HSE run on 4H-silicon carbide, vacant Si site (Va_Si), 4H polytype, charge -3, spin 1/2, on the quasi-cubic site of Si, about Cs symmetry, nucleus: C with 3 Si at 1.78 to 1.79 Å, 3.39 Å from the atom with the most spin, mean of 2 alike finished: principal ¹³C hyperfine value (smallest in size) = 6.15 MHz, principal ¹³C hyperfine value (middle in size) = 6.19 MHz, principal ¹³C hyperfine value (largest in size) = 24.4 MHz, core-polarization part of the isotropic ¹³C hyperfine coupling = -6.65 MHz